First-principles data

SevenNet-l3i5 (machine-learned potential) run on CaBiO2I in #63, (110) surface, 10.5 Å slab finished: surface formation energy = 0.5 J/m2
GGA-PBEsol run on Y5Sc4Rh4 in #87, (110) surface, 8.3 Å slab finished: calculated E_gap = 0.0 eV
HSE12s+SOC run on CaLa2P, (11-20)-cut slab, around 8 Å in thickness, indices relative to the ordered structure's axes (remark: doubtful: this k-mesh is coarse for a metal) finished: work function = 2.8 eV
PET-OMat-S (machine-learned potential) run on Nb2Mn3Si in #194 finished: E_form = -0.4 eV atom⁻¹